Computed values

1. HfSiO4 (space group I41/amd), interstitial N: DD-RSH-CAM (remark: the guest may have taken a host atom's site; this charge state isn't settled) d_min(N–O), q = +5 1.21 Å
2. B-Ta2O5 (space group C2/c), N on O's site, on the 8f site with 2 Ta neighbours at a mean 1.92 Å: DD-RSH-CAM (remark: this charge state isn't settled) d_min(N–O), q = +4 1.28 Å, displacement of N from the lattice site in charge state +4 1.93 Å